Within DFT-r2SCAN, IrGe in Pnma is found to have a contribution of germanium p states to the DOS at the Fermi energy of 0.153 per eV per atom of any kind.
IrGe3 in Im-3 was studied in DFT-r2SCAN, where its contribution of germanium p states to the DOS at the Fermi energy equals 0.502 per eV per atom of any kind.